DFT results

crystal	space group	case	functional	remark	result
trigonal LuZr₃In₂	P3̄m1, no. 164	-	DFT (r2SCAN)	-	electronic density of states near the Fermi level (within about 0.2 eV) 0.877 states/eV per atom; GH 47.71 GPa; modulus of elasticity (Hill average) 121.8 GPa; elastic constant C11 166.6 GPa; elastic constant C12 85.67 GPa; elastic constant C13 38.91 GPa
β-MoB	Cmcm	-	revTPSS	-	electronic density of states near the Fermi level (within about 0.2 eV) 0.450 states/eV per atom; average Fermi velocity 5.860 10⁵ m/s
monoclinic HfSnSe₄	C2/m, no. 12	on the lattice of HfSnS4	HSE06+D3(BJ)	-	electronic density of states near the Fermi level (within about 0.2 eV) 0.069 states/eV per atom
tetragonal SrMgAgSn₂	I4̄m2, no. 119	+3% uniaxial strain along [001]	r2SCAN+D3(BJ)+SOC	-	electronic density of states near the Fermi level (within about 0.2 eV) 0.209 states/eV per atom; total energy per atom referenced to zero strain 6.309 meV atom⁻¹; σ_uniaxial (tensile > 0) 2.539 GPa
rhombohedral InBSb₂	R3m, no. 160	-	DFT (PBEsol)	-	electronic density of states near the Fermi level (within about 0.2 eV) 0.323 states/eV per atom
trigonal Sn₃TeS₂Se₃	P3m1, no. 156	-	r2SCAN+rVV10	-	electronic density of states near the Fermi level (within about 0.2 eV) 0.143 states/eV per atom
Ca3Cu2	Immm	-	AM05	-	electronic density of states near the Fermi level (within about 0.2 eV) 0.766 states/eV per atom
monoclinic Ta₂Mo	C2/m, no. 12	-	DFT (LDA)	-	electronic density of states near the Fermi level (within about 0.2 eV) 0.869 states/eV per atom; average Fermi velocity 5.327 10⁵ m/s; directionally averaged bare plasma frequency 7.508 eV; directionally averaged resistivity–mean free path product 6.347 10⁻¹⁶ Ω m²
cubic Ba₂MgSbO₆	Fm3̄m, no. 225	-	r2SCAN+D3(BJ)	-	electronic density of states near the Fermi level (within about 0.2 eV) 0.768 states/eV per atom
orthorhombic LaZrNi₂	Amm2, no. 38	-	hybrid DFT (HSE06)	-	electronic density of states near the Fermi level (within about 0.2 eV) 0.640 states/eV per atom; average Fermi velocity 4.089 10⁵ m/s
trigonal Ga₃PAsSb	P3m1, no. 156	-	WC	-	electronic density of states near the Fermi level (within about 0.2 eV) 0.033 states/eV per atom
PdB	P4/nmm	-	PBEsol+SOC	doubtful: the k-mesh, or the interpolation on it, may be too coarse	electronic density of states near the Fermi level (within about 0.2 eV) 0.254 states/eV per atom; average Fermi velocity 4.483 10⁵ m/s
orthorhombic Co₂N	Pnnm, no. 58	+1.8% shear strain between [001] and [100]	DFT (r2SCAN)	-	electronic density of states near the Fermi level (within about 0.2 eV) 0.793 states/eV per atom; total energy per atom referenced to zero strain 1.074 meV atom⁻¹; stress in shear 2.135 GPa
trigonal In₃PSb₂	P3m1, no. 156	-	rMS-RPBEl	-	electronic density of states near the Fermi level (within about 0.2 eV) 0.046 states/eV per atom
hexagonal Hf₂AlN	P6₃/mmc, no. 194	on the lattice of Ti2AlN	DFT (r2SCAN)	-	electronic density of states near the Fermi level (within about 0.2 eV) 0.314 states/eV per atom
trigonal CaMgAu₂In₂	P3̄m1, no. 164	-	OFR2	-	electronic density of states near the Fermi level (within about 0.2 eV) 0.394 states/eV per atom
Hf2ZrCN2	I4mm	-	vdW-DF-cx	-	electronic density of states near the Fermi level (within about 0.2 eV) 0.245 states/eV per atom
Hf2MoPt	Fm-3m	-	SCAN	-	electronic density of states near the Fermi level (within about 0.2 eV) 0.315 states/eV per atom; average Fermi velocity 4.145 10⁵ m/s
tetragonal AgCuPS₄	I4̄, no. 82	-1.5% biaxial strain in the (001) plane	DFT (LDA)	-	electronic density of states near the Fermi level (within about 0.2 eV) 0.813 states/eV per atom; total energy per atom referenced to zero strain 0.977 meV atom⁻¹; average in-plane stress (σxx + σyy)/2 (tensile > 0) -0.202 GPa
Ca2GaAl	Cmcm	-	MS-B86bl	-	electronic density of states near the Fermi level (within about 0.2 eV) 0.644 states/eV per atom
TiCu3	Fm-3m	-	rSCAN	-	electronic density of states near the Fermi level (within about 0.2 eV) 0.722 states/eV per atom; average Fermi velocity 3.444 10⁵ m/s
tetragonal RuRh₂Al₃	P4/mmm, no. 123	-	DFT (r2SCAN)	-	electronic density of states near the Fermi level (within about 0.2 eV) 0.252 states/eV per atom; directionally averaged bare plasma frequency 4.967 eV; unscreened plasma energy in the basal plane 5.107 eV; unscreened plasma frequency along c 4.673 eV; directionally averaged resistivity–mean free path product 15.52 10⁻¹⁶ Ω m²; product of resistivity and electron mean free path in the ab plane 14.13 10⁻¹⁶ Ω m²
CsCl-type TiCo	-	+6.75% shear strain between [001] and [110]	DFT (r2SCAN)	-	electronic density of states near the Fermi level (within about 0.2 eV) 0.615 states/eV per atom; average Fermi velocity 4.135 10⁵ m/s; spin polarization around the Fermi energy 65.91 %; largest single-site spin moment (m_max) 1.373 μ_B; total energy per atom referenced to zero strain 17.26 meV atom⁻¹; stress in shear 6.074 GPa
tetragonal WNi₃Mg₂	P4/mmm, no. 123	-	DFT (PBEsol)	-	electronic density of states near the Fermi level (within about 0.2 eV) 0.574 states/eV per atom; GH 70.65 GPa; modulus of elasticity (Hill average) 180.5 GPa; elastic constant C11 259.2 GPa; elastic constant C12 58.15 GPa; elastic constant C13 105.7 GPa